First-principles data

Pt$_2$ZrS$_4$Te$_2$ [P3m1] by r²SCAN+rVV10 (remark: without LO-TO splitting) → maximum zone-center phonon frequency (no LO-TO splitting) 327 cm-1
Ga$_3$AlAs$_4$ [R3m] by DFT (PBEsol) (remark: without LO-TO splitting) → maximum zone-center phonon frequency (no LO-TO splitting) 366 cm-1